DFT results

1. GdAu2In [Fm-3m], neutral Gd-on-In antisite, 32-atom cell: PBEsol mean outward NN displacement Δr around the defect -0.049 Å, maximum change in position of a host atom 0.085 Å
2. CLaNi2Sb [Cmcm, orthorhombic]: MACE-MPA-0 (machine-learned potential) ΔEf -0.34 eV per atom
3. As5GaIn7Sb3 [Pm, monoclinic], substitutional Se impurity at the As site (site 4 of 5), 1 in every 10 substituted: HSE06 calculated ε(lowest unoccupied) − ε(highest occupied) 0.000 eV
4. Cr3V [Cmcm, orthorhombic], (001) facet, slab thickness = 4.0 Å: PBEsol density of states within about 0.2 eV of the Fermi energy 1.393 states/eV per atom